DFT results

r²SCAN on HSE06 geometries run on monoclinic HfO2 (P21/c), Sc on Hf's site next to a vacancy of O, charge +2, spin 1/2, on the O site with 3 Hf at a mean 2.08 Å, about C1 symmetry, nucleus: Hf with 7 O at 2.04 to 2.31 Å, 2.31 Å from the atom with the most spin (remark: the isotropic part lacks core polarization) finished: isotropic ¹⁷⁷Hf hyperfine coupling a = -15.0 MHz, axial ¹⁷⁷Hf hyperfine coupling b (A∥ = a + 2b) = -0.48 MHz
HSE06 run on HZO (HfZrO4) (Pc), Y atom occupying a Hf lattice site complexed with a N atom occupying an O lattice site, polar orthorhombic phase, Hf and Zr in alternate (001) planes, charge +3, spin 1/2, on the O site with 2 Hf and 1 Zr at a mean 2.11 Å, about C1 symmetry, nucleus: Hf with 7 O at 2.07 to 2.34 Å, 3.19 Å from the atom with the most spin (remark: the isotropic part lacks core polarization) finished: isotropic ¹⁷⁷Hf hyperfine coupling a = 22.1 MHz, axial ¹⁷⁷Hf hyperfine coupling b (A∥ = a + 2b) = 2.76 MHz